Simulation summary

Task: estimate the r2SCAN + T-matrix and Boltzmann transport result for Au_In in zincblende indium phosphide (No. 216) (neutral defect with 2 unpaired electrons, concentration 1 × 10²⁰ cm⁻³) (remark: this method missed its lab check; leaves out scattering by the defect's spin or reorientation; sensitive to a small gap between the defect's levels).
Answer: average phonon-defect scattering rate at 0.5 THz due to force-constant changes only 4.1 ns⁻¹, average phonon-defect scattering rate at 1 THz due to force-constant changes only 360 ns⁻¹, average phonon-defect scattering rate at 1.5 THz due to force-constant changes only 63 ns⁻¹, average phonon-defect scattering rate at 2 THz due to force-constant changes only 57 ns⁻¹ and average phonon-defect scattering rate at 3 THz due to force-constant changes only 33 ns⁻¹